Q: What does r2SCAN on r2SCAN+rVV10 geometries give for a surface O atom (bonded to H and Ti, and to Zn of the adsorbate; donating an H bond to O; 0.1 Å below the adsorbate-free surface's top heavy atom) beside the adsorbed product of the step O-H* + ZnEt2 → O-ZnEt* + C2H6 on OH-terminated anatase TiO₂(001) (4.7 terminal OH nm⁻²) (adsorbed at an areal density of 0.78/nm²) (remark: the real surface's full reconstruction is left out; the product may have lower forms)?
A: The Bader atomic charge q(O) in the electronic ground state is -1.26 e and the Bader charge on O in the core-hole state, including the charge of the hole is -0.80 e.